Compound, Case, Theory, Remark, Result
clean Si(100)-p(2×2) with buckled dimers, "Ti atom (in I3Ti; bonded to 3 I, and to 3 Si of the surface) of reacted TiI4 (split into I3Ti (on Si) and I (on Si)), coverage 0.85 per nm²", r2SCAN+rVV10, other products may be lower, minimum Ti–I bond length 2.53 Å; longest Ti–I bond length 3.03 Å; shortest Ti–Si bond length to the surface 2.46 Å; distance from Ti to the farthest surface Si atom bonded to it 2.98 Å; vertical offset Δz from the highest non-H atom of the pre-adsorption surface 1.2 Å
clean NiAl(110) surface, "Ti atom (bonded to 4 I, and to Ni of the surface) of intact adsorbed TiI4, coverage 1.08 per nm²", r2SCAN+rVV10, "at best metastable, as a reacted form is lower", minimum Ti–I bond length 2.73 Å; longest Ti–I bond length 2.82 Å; adsorbate–substrate bond distance d(Ti–Ni) 2.26 Å; vertical offset Δz from the highest non-H atom of the pre-adsorption surface 2.1 Å